| formula | theory | remark | result |
|---|---|---|---|
| indium atom replacing selenium in a free-standing InSe monolayer | r²SCAN+rVV10 | the same atoms are lower as another defect; such values missed their lab check | trap level Et − Ev (+1/+2) -0.29 eV; trap depth Ec − Et (+1/+2) 2.36 eV; CTL (+2/+1) w.r.t. vacuum -6.56 eV; trap level Et − Ev (0/+1) 0.43 eV; trap depth Ec − Et (0/+1) 1.64 eV; CTL (+1/0) w.r.t. vacuum -5.84 eV |
| tantalum ad-atom on a single freestanding sheet of 2H-phase WSe2 | dielectric-dependent range-separated hybrid r²SCAN | the same atoms are lower as another defect; such values missed their lab check | trap level Et − Ev (0/+1) 1.19 eV; trap depth Ec − Et (0/+1) 1.39 eV; CTL (+1/0) w.r.t. vacuum -4.58 eV; trap level Et − Ev (-1/0) 1.99 eV; trap depth Ec − Et (-1/0) 0.59 eV; CTL (0/-1) w.r.t. vacuum -3.78 eV |